[r2SCAN+D4] Al4 O11 V2 (space group R32, rhombohedral): crystal density = 3.52 g/cm^3
[r2SCAN] Ag1 Ge1 In1 Te4 (space group I4̄, tetragonal): crystal density = 5.53 g/cm^3, energy relative to the most stable decomposition products = 16 meV/atom, cohesive energy = 2.83 eV/atom
[r2SCAN] BaZrSe₃ (barium zirconium selenide) (space group P6₃, hexagonal): crystal density = 5.22 g/cm^3, energy relative to the most stable decomposition products = 38 meV/atom, cohesive energy = 4.97 eV/atom
[r2SCAN+rVV10] RuN3F2 (space group C2/m): crystal density = 3.49 g/cm^3, energy relative to the most stable decomposition products = 5 meV/atom, cohesive energy = 4.66 eV/atom
[r2SCAN] Co3 Mn1 (space group P6₃/mmc, hexagonal): crystal density = 8.34 g/cm^3, energy relative to the most stable decomposition products = 208 meV/atom, cohesive energy = 4.27 eV/atom, DOS at E_F = 0.87 per eV per atom
[r2SCAN+U] TiNb3O6 (space group R-3): crystal density = 5.36 g/cm^3, energy relative to the most stable decomposition products = -42 meV/atom
[r2SCAN+rVV10] In3 O6 Sn1 (space group R3, rhombohedral): crystal density = 7.18 g/cm^3, energy relative to the most stable decomposition products = 108 meV/atom, cohesive energy = 4.61 eV/atom, DOS at E_F = 0.09 per eV per atom
[r2SCAN] Co3Ge (space group P63/mmc): crystal density = 9.18 g/cm^3, energy relative to the most stable decomposition products = 117 meV/atom, cohesive energy = 4.45 eV/atom, DOS at E_F = 0.86 per eV per atom
[r2SCAN] InAlF4 (space group Imma): crystal density = 4.24 g/cm^3, energy relative to the most stable decomposition products = 29 meV/atom, cohesive energy = 4.75 eV/atom
[r2SCAN] Ta1 W2 (space group P3̄m1, trigonal): crystal density = 18.45 g/cm^3, energy relative to the most stable decomposition products = 34 meV/atom, cohesive energy = 8.05 eV/atom, DOS at E_F = 0.40 per eV per atom
[r2SCAN+U] TlCu3O2 (space group P-3m1): crystal density = 7.22 g/cm^3
[r2SCAN+rVV10] scheelite hafnium germanate: crystal density = 8.50 g/cm^3, energy relative to the most stable decomposition products = -21 meV/atom, cohesive energy = 6.59 eV/atom